Crystal  Space group  System  Functional  Remark  Result  expt.
HfNbO4  R-3m  +3.6% uniaxial strain along [0001], other dimensions held  DFT (PBE)  -  N(E) within ~0.2 eV of E_F 0.951 states/eV per atom; E_strained − E_unstrained 11.96 meV atom⁻¹; σ (uniaxial, tension positive) 10.45 GPa  -
hexagonal Al2BN3  P6_3mc  -  DFT (PBEsol)  -  reciprocal of the direction-averaged inverse hole effective mass 0.790 mₑ  -
PtPdNi2  C2/m  -  EAM (force field)  -  frequency of the lowest Γ-point optical mode (negative values denote imaginary frequencies) 103.5 cm^-1  -
orthorhombic Sb2S3  Pnma  -  PBE0  -  calculated smallest valence-to-conduction band gap at the same k-point 2.468 eV  smallest direct gap = 1.72 eV (single crystal, direct, optical absorption)
NaLiTi2O4  C2/m  -2% biaxial strain in the (001) plane  DFT (PBEsol)  -  N(E) within ~0.2 eV of E_F 0.448 states/eV per atom; E_strained − E_unstrained 8.131 meV atom⁻¹; direction-averaged in-plane stress σ_ip (positive for tension) -6.524 GPa  -
orthorhombic ordered Sn0.125Ge0.125Si0.75  Amm2  uniaxial strain ε = +0.8% along [010]  GFN1-xTB (tight binding)  -  volume 23.4 Å3/atom  -
hexagonal LaCl3  P6_3/m  pressure: 8 GPa  r2SCAN meta-GGA  -  lattice parameter a 6.952 Å; c-axis lattice parameter 4.355 Å; mass density 4.469 g cm⁻³; average distance from each atom to its closest neighbor 2.820 Å; shortest Cl nearest-neighbour distance 2.820 Å; distance from chlorine to the furthest atom in its first coordination sphere 2.899 Å  LaCl3 (P63/m) at ambient pressure: a = 7.483, c = 4.375 Å, density = 3.84 g/cm³ (anhydrous, given as relative density)
tetragonal CuSmLaO4  I4mm  -  MACE-MPA-0 (machine-learned potential)  without LO-TO splitting  highest optical phonon frequency at Γ 482 cm^-1  -
tetragonal ordered Sn0.2Si0.8C  I-4  -  PET-OMat-S (machine-learned potential)  without LO-TO splitting  highest optical phonon frequency at Γ 803 cm^-1  -
AuAg2AsS4  P-42m  -  DFT (PBEsol)  -  volume 21.8 Å3/atom  -
HfZr2MoN4  Pmm2  -  DFT-LDA  -  N(E) within ~0.2 eV of E_F 0.382 states/eV per atom  -
YTe3  -  freestanding sheet  DFT (PBE)  -  N(E) within ~0.2 eV of E_F 0.242 states/eV per atom  -